| compound | symmetry | case | functional | calculated minimum direct energy gap [eV] | lab value |
|---|---|---|---|---|---|
| monoclinic As2Se3 | C2/m | two-dimensional (2D) nanosheet, 1 layer | rev-vdW-DF2 | 0.931 | bulk As2Se3 (phase not stated): smallest direct gap = 2.2 eV (single crystal, optical absorption and photoconduction) |